{"formula": "clean Cu2O(111) surface", "case": "recoil ejection of O from the surface, PKA: O with 4 O–Cu bonds to the surface, depth from topmost atom: 1.14 Å, direction: outward normal, cell: 1.24 nm², temperature: 0 K", "xc": "r2SCAN molecular dynamics", "remark": "not checked against measurements; from the kinematics of one elastic head-on hit from behind, so not a sputtering threshold", "minimum He ion energy needed to transfer the threshold recoil energy [eV]": 11.3, "minimum Ne ion energy needed to transfer the threshold recoil energy [eV]": 7.36, "minimum Ar ion energy needed to transfer the threshold recoil energy [eV]": 8.89, "minimum Kr ion energy needed to transfer the threshold recoil energy [eV]": 13.5, "minimum Xe ion energy needed to transfer the threshold recoil energy [eV]": 18.7, "lowest primary electron energy able to impart the threshold recoil [keV]": 50.5}